We ran r2SCAN meta-GGA on Cd4S2SeTe in R3m (+1.5% uniaxial strain along [1-100]) and found that its ΔE vs. the undeformed cell is 0.925 meV per atom and its uniaxial stress (tension positive) is 0.698 GPa.

We ran SCAN+rVV10 on In₅GaAs₆ in P4̄m2 (at the lattice parameters of In₅GaP₆) and found that its calculated bandgap is 0.5 eV.

When Rb2BaCd2O4 in C2/m is calculated with r2SCAN meta-GGA, the formation energy is -1.6 eV/atom.

We ran HSE12 on GaAlB₂N₄ in R3m (at p = 9 GPa) and found that its calculated bandgap is 4.4 eV.

When Ba₂ScBiO₆ in R3̄ ((0001) plane strained biaxially by -2%) is calculated with SevenNet-0 (machine-learned potential), the average volume per atom is 15 Å^3/atom.

When AuAlS₂ in P4₂/m is calculated with PBEsol on HSE06 bands with spin–orbit coupling, the electron mobility averaged over all directions at 300 K is 39.85 cm2/V·s, the basal-plane electron mobility at 300 K is 39.39 cm2/V·s, the c-axis electron mobility μn (300 K) is 40.77 cm2/V·s, the μp at 300 K (isotropic average) is 60.92 cm2/V·s, the μh in the basal plane at 300 K is 45.05 cm2/V·s and the hole mobility along the c axis at 300 K is 92.67 cm2/V·s.

We ran GGA-PBEsol on Ca₂AgAuP₂ in C2/m and found that its formation energy is -0.9 eV/atom.

We ran r2SCAN meta-GGA on KLiNb2O6 in R3m and found that its average volume per atom is 13 Å^3/atom.

We ran r2SCAN meta-GGA on TiMo2Si6 in C222 and found that its density is 5.578 g/cm3, its average nearest-neighbor distance is 2.514 Å, its lattice parameter a is 4.677 Å, its b is 8.049 Å, its cell parameter along the c axis is 6.458 Å and its mean Mo-site bond distance (CN = 10) is 2.637 Å.

We ran GGA-PBEsol on Hf₃ZrO₈ in P4̄3m and found that its formation energy is -3.5 eV/atom.

When Rb₂PbZnF₆ in Fm3̄m is calculated with HSE06 hybrid DFT, the calculated bandgap is 5.5 eV.

When CsK₂I₃ in P3̄m1 is calculated with PET-OMAD-S (machine-learned potential), the min. optical phonon freq. at Γ (imag. as negative) is 34.43 cm^-1.